Pd adatom on Mo(211) by transition-state theory on RPBE with r²SCAN+rVV10's prefactor (remark: the same calculation in r2SCAN+rVV10 missed its lab check on barriers) → single-path hopping rate in the second most favorable direction at 25 °C 7.8e-06 s⁻¹, single-path hopping rate in the second most favorable direction at 100 °C 0.023 s⁻¹, single-path hopping rate in the second most favorable direction at 250 °C 210 s⁻¹, single-path hopping rate in the second most favorable direction at 400 °C 34000 s⁻¹